First-principles data

Formula	Theory	Result
Σ3(111) twin boundary in cobalt with nitrogen replacing the host atom at the small-volume site in a 4-fold supercell	r²SCAN (our DFT code, grain ang: 14, mesh ang: 32, relaxed ang: 9)	average segregation energy per defect 0.9 eV; grain boundary excess energy 0.83 J m-2
a Σ5(210) grain boundary in Ir with P in hole 1	r²SCAN (VASP, on a learned potential's structure, coarse mesh)	average segregation energy per defect -2.49 eV
a (10-12) grain boundary in Ru with S for its tight atom	DFT-r2SCAN	average segregation energy per defect -1.79 eV; excess free volume 0.620 Å
Σ3(111) GB in Mo with N segregated to the large-volume substitutional site	DFT-r2SCAN	average segregation energy per defect -2.21 eV; grain boundary excess energy 0.0100 J m-2; excess free volume 0.401 Å
Mo Σ3(111) GB + V_Mo (loose site)	r²SCAN (VASP, on a learned potential's structure, grain ang: 15, mesh ang: 32, relaxed ang: 10)	average segregation energy per defect -3.07 eV
Σ = 19 (116) molybdenum grain boundary with a substitutional sulfur solute on the expanded site	DFT-r2SCAN	average segregation energy per defect -2.07 eV; grain boundary excess energy 1.06 J m-2; excess free volume 1.00 Å; specific resistance γ_R 0.931 fΩ m²
a Σ7(123) grain boundary in Cu with O in hole 1	DFT-r2SCAN	average segregation energy per defect -0.881 eV; grain boundary excess energy 0.373 J m-2; excess free volume 0.561 Å; specific resistance γ_R 0.779 fΩ m²
Σ27(115) grain boundary in Cu with substitutional S at the loose site (2-fold supercell)	HSE06 (our DFT code, on a learned potential's structure, mesh ang: 24)	average segregation energy per defect -0.39 eV; grain boundary excess energy 0.48 J m-2
Ru grain boundary on (112̄1) with interstitial hole 2 occupied by O	r²SCAN (VASP, on a learned potential's structure, cutoff ev: 450, mesh ang: 32, semicore: True)	average segregation energy per defect -0.88 eV
(101̄1) boundary between ruthenium grains with C inserted in cavity 2 and N in cavity 3	DFT-r2SCAN	average segregation energy per defect -0.69 eV; grain boundary excess energy -1.11 J m-2; excess free volume 1.01 Å
Σ27(115) iridium grain boundary (second variant) with hydrogen replacing the host atom at the small-volume site	HSE06 (our DFT code, on a learned potential's structure, mesh ang: 24)	average segregation energy per defect -0.52 eV; grain boundary excess energy 1.66 J m-2
Mo Σ5(310) GB with S_i (site 1) + O_i (site 2)	DFT-r2SCAN	average segregation energy per defect -2.38 eV; excess free volume 1.19 Å
Σ11(113) grain boundary in Rh with substitutional Si at the loose site	DFT-r2SCAN	average segregation energy per defect -0.36 eV; excess free volume 1.01 Å
Σ5(310) boundary in Co with co-segregated P (interstitial position 2) and C (open substitutional position)	DFT-r2SCAN	average segregation energy per defect -0.34 eV; grain boundary excess energy 0.81 J m-2; excess free volume 0.943 Å; specific resistance γ_R 1.060 fΩ m²
Σ11(332) GB in Rh with interstitial C at site 1	DFT-r2SCAN	average segregation energy per defect -0.18 eV; grain boundary excess energy 1.11 J m-2; excess free volume 0.294 Å; specific resistance γ_R 0.408 fΩ m²
a Σ5(310) grain boundary in Mo with O in hole 3 and C for its roomy atom and O for its tight atom	DFT-r2SCAN	average segregation energy per defect -2.11 eV; grain boundary excess energy -4.60 J m-2; excess free volume 1.68 Å; specific resistance γ_R 2.278 fΩ m²